LC-ωPBE-D3(BJ)/SMD//B3LYP-D4 predicts that the aqueous cleavage of the Si-Si bond of Si(NH2)3-SiH3 (a cluster model of silicon-rich nitride) by HF (3 further explicit waters, etchant at 1 mol/L, an alternative to the lowest path found, associative path) (remark: this method missed its lab check) has a Gibbs energy of activation at 25 °C taken as the largest increase from the reactants or any preceding minimum of 69.8 kJ mol⁻¹.